Calculated properties

Task: estimate the GGA-PBEsol result for CdCs$_{2}$O$_{4}$Ti (space group #82).
Answer: onset energy of strong light absorption (abs. coeff. 10/μm) 4.179 eV, R(589 nm) 11.95 %, real refractive index (589 nm) 2.057, optical extinction coefficient at a wavelength of 589 nm 0.000, real refractive index (193 nm) 2.033 and optical extinction coefficient at a wavelength of 193 nm 1.145

Task: estimate the r²SCAN result for Au$_{2}$CaS$_{4}$Si (space group #23).
Answer: onset energy of strong light absorption (abs. coeff. 10/μm) 3.185 eV, R(589 nm) 21.25 %, real refractive index (589 nm) 2.711, optical extinction coefficient at a wavelength of 589 nm 0.003, real refractive index (193 nm) 2.221 and optical extinction coefficient at a wavelength of 193 nm 1.596

Task: estimate the DD-RSH-CAM result for O$_{8}$Sr$_{3}$Ta$_{2}$ (space group #166).
Answer: onset energy of strong light absorption (abs. coeff. 10/μm) 8.413 eV, R(589 nm) 7.890 %, real refractive index (589 nm) 1.781, optical extinction coefficient at a wavelength of 589 nm 0.000, real refractive index (193 nm) 2.014 and optical extinction coefficient at a wavelength of 193 nm 0.000

Q: What does GGA-PBEsol give for Y2Ag2ZrTiS8 (space group C2/m)?
A: The onset energy of strong light absorption (abs. coeff. 10/μm) is 1.552 eV, the R(589 nm) is 40.20 %, the real refractive index (589 nm) is 3.332, the optical extinction coefficient at a wavelength of 589 nm is 1.877, the real refractive index (193 nm) is 2.023 and the optical extinction coefficient at a wavelength of 193 nm is 1.646.

Task: estimate the HLE16 result for Cu$_{4}$Ge$_{2}$Se$_{3}$Te$_{3}$ (space group #1).
Answer: onset energy of strong light absorption (abs. coeff. 10/μm) 1.045 eV, R(589 nm) 31.53 %, real refractive index (589 nm) 2.935, optical extinction coefficient at a wavelength of 589 nm 1.289, real refractive index (193 nm) 1.928 and optical extinction coefficient at a wavelength of 193 nm 1.524

Q: What does GGA-PBEsol give for magnesium tetraphosphide (space group #14)?
A: The onset energy of strong light absorption (abs. coeff. 10/μm) is 2.084 eV, the R(589 nm) is 36.66 %, the real refractive index (589 nm) is 4.006, the optical extinction coefficient at a wavelength of 589 nm is 0.485, the real refractive index (193 nm) is 1.681 and the optical extinction coefficient at a wavelength of 193 nm is 2.835.

Task: estimate the r2SCAN0 result for silicon mononitride (space group #58).
Answer: onset energy of strong light absorption (abs. coeff. 10/μm) 5.156 eV, R(589 nm) 12.41 %, real refractive index (589 nm) 2.088, optical extinction coefficient at a wavelength of 589 nm 0.000, real refractive index (193 nm) 2.533 and optical extinction coefficient at a wavelength of 193 nm 1.005
As measured, SiN (phase not stated) has a refractive index of 2.2 (at 1550 nm, LPCVD film, nominal composition).

Q: What does TM give for In$_{5}$P$_{3}$S$_{3}$ (space group #25)?
A: The onset energy of strong light absorption (abs. coeff. 10/μm) is 2.488 eV, the R(589 nm) is 27.74 %, the real refractive index (589 nm) is 3.201, the optical extinction coefficient at a wavelength of 589 nm is 0.265, the real refractive index (193 nm) is 1.513 and the optical extinction coefficient at a wavelength of 193 nm is 2.278.

Task: estimate the r2SCANh result for KOsF6 (space group R-3m).
Answer: onset energy of strong light absorption (abs. coeff. 10/μm) 5.567 eV, R(589 nm) 5.564 %, real refractive index (589 nm) 1.617, optical extinction coefficient at a wavelength of 589 nm 0.000, real refractive index (193 nm) 1.607 and optical extinction coefficient at a wavelength of 193 nm 1.570

Task: estimate the GGA-PBEsol result for Cs$_{2}$Li$_{2}$Se$_{4}$Ti (space group #21).
Answer: onset energy of strong light absorption (abs. coeff. 10/μm) 2.505 eV, R(589 nm) 21.96 %, real refractive index (589 nm) 2.763, optical extinction coefficient at a wavelength of 589 nm 0.028, real refractive index (193 nm) 1.871 and optical extinction coefficient at a wavelength of 193 nm 1.471

Q: What does r2SCAN+D3(BJ) give for SSiTe (space group #14)?
A: The onset energy of strong light absorption (abs. coeff. 10/μm) is 2.702 eV, the R(589 nm) is 23.01 %, the real refractive index (589 nm) is 2.844, the optical extinction coefficient at a wavelength of 589 nm is 0.001, the real refractive index (193 nm) is 2.231 and the optical extinction coefficient at a wavelength of 193 nm is 1.771.

Q: What does M11 give for ytterbium oxyselenide (space group #164)?
A: The onset energy of strong light absorption (abs. coeff. 10/μm) is 9.199 eV, the R(589 nm) is 10.02 %, the real refractive index (589 nm) is 1.926, the optical extinction coefficient at a wavelength of 589 nm is 0.000, the real refractive index (193 nm) is 2.133 and the optical extinction coefficient at a wavelength of 193 nm is 0.000.

Q: What does r²SCAN give for cubic antiperovskite Ca$_{3}$OSi?
A: The onset energy of strong light absorption (abs. coeff. 10/μm) is 0.482 eV, the R(589 nm) is 27.77 %, the real refractive index (589 nm) is 2.933, the optical extinction coefficient at a wavelength of 589 nm is 0.881, the real refractive index (193 nm) is 1.240 and the optical extinction coefficient at a wavelength of 193 nm is 1.436.

Task: estimate the HSE result for Na2LiBiO4 (space group Fmmm).
Answer: onset energy of strong light absorption (abs. coeff. 10/μm) 3.219 eV, R(589 nm) 12.24 %, real refractive index (589 nm) 2.076, optical extinction coefficient at a wavelength of 589 nm 0.000, real refractive index (193 nm) 2.024 and optical extinction coefficient at a wavelength of 193 nm 1.064

Task: estimate the evGW@r2SCAN result for wolframite-type scandium tantalate.
Answer: onset energy of strong light absorption (abs. coeff. 10/μm) 7.036 eV, R(589 nm) 11.52 %, real refractive index (589 nm) 2.028, optical extinction coefficient at a wavelength of 589 nm 0.000, real refractive index (193 nm) 2.563 and optical extinction coefficient at a wavelength of 193 nm 0.000

Task: estimate the HSE12+SOC result for BaS$_{3}$Sn (space group #12).
Answer: onset energy of strong light absorption (abs. coeff. 10/μm) 3.850 eV, R(589 nm) 15.53 %, real refractive index (589 nm) 2.301, optical extinction coefficient at a wavelength of 589 nm 0.000, real refractive index (193 nm) 2.567 and optical extinction coefficient at a wavelength of 193 nm 1.292